First-principles data

Task: estimate the ωB97M-V//r2SCAN+rVV10 result for the reaction SiH4(g) + H* → SiH3* + H2(g) (exchange with a surface group; the molecule's Si atom gives one of its own H atoms to the leaving group, and takes the surface's) at a surface Si atom at a step's edge on 4H-SiC(0001̄) with bilayer steps and an adsorbed H layer (slab model with a 2.62 nm² lateral cell) (remark: not checked against measurements).
Answer: precursor-state adsorption energy before reaction (negative = bound) -0.26 eV, reaction energy after desorption of the gaseous product, relative to the separated reactants 0.26 eV, product-complex energy relative to the separated reactants (products adsorbed, not yet desorbed) 0.23 eV and desorption energy of the volatile product 0.03 eV